{"compound": "amorphous Ga-Zn oxide (Ga:Zn = 1:5)", "system": "O atom (bonded to 4 Zn; 3.14 Å from the defect) at an O vacancy holding one H (charge -1; as H on metal; the missing O was bonded to 4 Zn; nearest metals Zn at 1.8 Å, Zn at 1.8 Å, Zn at 2.2 Å, Zn at 2.7 Å and Zn at 3.3 Å)", "method": "HSE06 on r2SCAN geometries", "remark": "such values missed their lab check; a learned potential made the glass; metals trap two of the electrons, and in HSE06 such forms are almost never as stable as charge +1", "C_Q (e²qQ/h) of ¹⁷O [MHz]": -3.44}
{"compound": "rutile SnO2", "space_group": "P42/mnm", "system": "Ag on Sn's site, charge +1, atom: Sn with 6 O at 2.05 to 2.08 Å, 3.2 Å from the defect", "method": "HSE06 ΔSCF on r2SCAN geometries", "remark": "such values missed their lab check, which had only other elements", "Sn 3d BE shift vs. pristine crystal [eV]": 0.33}